{"formula": "clean Si(100)-p(2×2) with buckled dimers", "case": "SiHCl3 adsorbed, lateral cell area: 1.18 nm²", "xc": "transition-state theory on r2SCAN+rVV10", "Arrhenius activation energy for molecular desorption (250 °C) [eV]": 0.31, "log₁₀ of the Arrhenius prefactor for desorption of the intact molecule, in s⁻¹, at 250 °C": 15.8, "log10 of the molecular desorption rate constant in s⁻¹ at 150 °C": 12.1, "log10 of the molecular desorption rate constant in s⁻¹ at 250 °C": 12.8}
{"formula": "Co(CO)4 adsorbed on Si-terminated CoSi2(111)", "xc": "r2SCAN+rVV10//rev-vdW-DF2", "remark": "the same calculation in rev-vdW-DF2 missed its lab check", "E_ad (negative = bound) [eV]": -2.08, "reaction energy to form it from solid cobalt and gaseous CH4, H2O and H2 [eV]": 7.75}
{"formula": "cerium-doped HfO2 in the polar Pca2_1 phase, Ce on 3.12% of cation sites", "case": "cell relaxed to zero stress, single Hf31CeO64 SQS, all units switched together through Pbcm, oxygen penetrating the cation planes", "xc": "HSE06 on r2SCAN+rVV10 geometries", "calculated electronic band gap (at the transition state) [eV]": 4.01}
{"formula": "zincblende GaAs", "case": "Si_As-V_As complex, in the q = +2 charge state", "xc": "r2SCAN meta-GGA", "remark": "such values missed their lab check, which had only other elements; one k-point can split like atoms by about 0.3 eV", "Ga 2p binding energy shift relative to defect-free bulk in the initial-state approximation (single atom 1.7 Å from the defect centre) [eV]": 0.52, "Ga 2p core-electron binding energy shift ΔCEBE referenced to defect-free bulk (initial-state model, mean of 2 atoms at a distance of 3.1 Å from the defect centre) [eV]": -0.04, "Ga 2p core-electron binding energy shift ΔCEBE referenced to defect-free bulk (initial-state model, mean of 2 atoms at a distance of 3.6 Å from the defect centre) [eV]": 1.07, "Ga 2p binding energy shift relative to defect-free bulk in the initial-state approximation (single atom 4.2 Å from the defect centre) [eV]": -0.03, "Ga 2p binding energy shift relative to defect-free bulk in the initial-state approximation (single atom 4.8 Å from the defect centre) [eV]": 1.11}
{"formula": "reaction of Ga(CH3)3 with HI to form Ga(CH3)2I and CH4 in the gas phase", "xc": "transition-state theory with Eckart tunneling on ωB97M-V//ωB97X-D3(BJ)", "remark": "this method missed its lab check on rates", "log₁₀ reaction probability per collision (100 °C, high-pressure limit)": -7.1, "log₁₀ reaction probability per collision (200 °C, high-pressure limit)": -6.4, "log₁₀ reaction probability per collision (300 °C, high-pressure limit)": -5.9, "log₁₀ reaction probability per collision (400 °C, high-pressure limit)": -5.5}
{"formula": "F dopant at the O site of amorphous In-Zn-O with cation ratio In:Zn = 1:5", "case": "O site with Zn nearest neighbors at 1.96, 1.99, 2.01 and 2.09 Å before doping, E_C − E_F = 0, energies referred to ½F2 and ½O2", "xc": "HISS", "remark": "a learned potential made the glass; not checked against measurements; one site in one model; includes a lasting rearrangement of the glass", "charged-state formation energy (q = -1) [eV]": 0.65}
{"formula": "the aqueous cleavage of the Ge-O bond of GeCl2(OH)-OGeH3 (a cluster model of GeO2) by acid hydrolysis with H3O⁺", "case": "3 further explicit waters, etchant at 1 mol/L, associative path", "xc": "B3LYP-D4/C-PCM", "remark": "this method missed its lab check", "ΔG(lower → upper point) at T = 25 °C using the barrier-determining pair from ωB97M-V [kJ/mol]": 59.1}
{"formula": "NH2/NH-terminated β-Si3N4(0001) (6.0 NH2/nm², 6.0 NH/nm²)", "case": "etch step (*N)2(*NH)Ge(NH2) + HF(g) → (*N)2(*NH)GeF + NH3(g) (HF replacing NH2; Ge in place of the reacting Si atom), periodic slab with a lateral area of 1.50 nm²", "xc": "HSE06-D3(BJ)//r2SCAN+rVV10 with a ωB97M-V cluster correction", "remark": "r2SCAN+rVV10 missed its lab check on barriers; a higher saddle may lie on the way; the saddle covers only a later part of the step", "barrier height ΔE‡ above the adsorbed pre-reaction complex [eV]": 0.97, "transition-state energy relative to the separated reactants [eV]": 0.29}